Calculated properties

Task: estimate the WC result for the point defect Li_Ga (5-fold site) in LaZnGa3 (I4mm, #107) (1 in 15) (remark: doubtful: it includes the strain energy of another functional's geometry).
Answer: substitution energy 0.50 eV

Task: estimate the r²SCAN+SOC result for the point defect Na_Rb in RbH2SeI (Pmma, #51) (1 in 8) (remark: doubtful: it includes the strain energy of another functional's geometry).
Answer: substitution energy 0.72 eV

Task: estimate the PBEsol result for the point defect Lu_La in LaCo4B4 (P42/n, #86) (1 in 4).
Answer: substitution energy -0.58 eV

Task: estimate the SevenNet-0 (machine-learned potential) result for Ag substituting for Cu (next to 3 Cu and 9 Pt) in Pt2Cu (P3m1) (1 in 12).
Answer: substitution energy 0.34 eV

Task: estimate the r2SCAN result for a boron dopant on a copper site (site 1 of 2) in famatinite-type Cu₃AsSe₄ (sublattice concentration 1/12).
Answer: substitution energy 0.80 eV

Task: estimate the LDA result for the point defect Cd_Li in Li2SrSnSe4 (I-42m, #121) (1 in 8) (remark: doubtful: it includes the strain energy of another functional's geometry).
Answer: substitution energy 2.47 eV

Task: estimate the vdW-DF-cx result for the point defect Cd_Sc in Li2ScMnS4 (P2/m, #10) (1 in 4) (remark: doubtful: it includes the strain energy of another functional's geometry).
Answer: substitution energy 4.50 eV

Task: estimate the PET-OMat-S (machine-learned potential) result for the point defect Sc_Hf in HfTe2 (P63mc, #186) (1 in 8) (remark: doubtful: it includes the strain energy of another functional's geometry).
Answer: substitution energy -0.56 eV

Task: estimate the r2SCAN result for the point defect Sb_Al in MoSi2-type Au2Al (1 in 9) (remark: doubtful: it includes the strain energy of another functional's geometry).
Answer: substitution energy 1.97 eV

Task: estimate the r2SCAN result for the point defect As_Se in Fr2PdSe2 (Immm, #71) (1 in 14).
Answer: substitution energy 1.51 eV

Task: estimate the vdW-DF2 result for the point defect Sb_Si in ScCu2Si (Cmcm, #63) (1 in 8) (remark: doubtful: it includes the strain energy of another functional's geometry).
Answer: substitution energy 0.43 eV

Q: What does r2SCAN give for La substituting for Mo in Mg2Mo3O8 (P63mc) (1 in 6) (remark: doubtful: the reference from which the result counts may be unsound)?
A: The substitution energy is -0.05 eV.

Task: estimate the LDA result for Nb substituting for Ta in TaCl4 (C2/m) (1 in 12) (remark: doubtful: it includes the strain energy of another functional's geometry).
Answer: substitution energy -0.05 eV

Q: What does PBEsol give for the point defect Hg_Ag in La2Ag2O5 (C2/m, #12) (1 in 8)?
A: The substitution energy is -0.09 eV.

Task: estimate the BEEF-vdW result for the point defect Ge_C (next to 3 Si and 1 Ti) in NbTi2Si2C5 (P3m1, #156) (1 in 15) (remark: doubtful: it includes the strain energy of another functional's geometry).
Answer: substitution energy 1.55 eV

Q: What does LDA give for W substituting for V (next to 3 Ge and 7 Si) in V2Mo2Ge3Si5 (Amm2) (1 in 6) (remark: doubtful: it includes the strain energy of another functional's geometry)?
A: The substitution energy is 0.32 eV.

Q: What does r2SCAN give for As substituting for Si (6-fold site) in ScIr6Si4 (P-6m2) (1 in 12)?
A: The substitution energy is 1.19 eV.

Q: What does LDA give for the point defect In_Al in Al2CS (P-4m2, #115) (1 in 16) (remark: doubtful: it includes the strain energy of another functional's geometry)?
A: The substitution energy is 1.66 eV.

Task: estimate the PET-OMat-S (machine-learned potential) result for Sn substituting for Si in FeSi (Pm-3m) (1 in 16).
Answer: substitution energy 2.99 eV

Task: estimate the MACE-MPA-0 (machine-learned potential) result for the point defect Be_Sb (site 2 of 3) in SbTe (P-3m1, #164) (1 in 18) (remark: doubtful: it includes the strain energy of another functional's geometry).
Answer: substitution energy 0.56 eV

Q: What does WC give for the point defect W_V in TaNb2VN4 (P-6m2, #187) (1 in 4) (remark: doubtful: it includes the strain energy of another functional's geometry)?
A: The substitution energy is 1.21 eV.

Task: estimate the SevenNet-l3i5 (machine-learned potential) result for I substituting for Te in Sc2TeSe (R3m) (1 in 7).
Answer: substitution energy 0.89 eV

Task: estimate the r2SCAN result for Zn substituting for Cu in ZrCuGeAs (P4/nmm) (1 in 8) (remark: doubtful).
Answer: substitution energy 0.49 eV

Q: What does PET-OMat-S (machine-learned potential) give for the point defect Fe_Ru in Ru2CoNi2Al5 (P4/mmm, #123) (1 in 8)?
A: The substitution energy is 0.69 eV.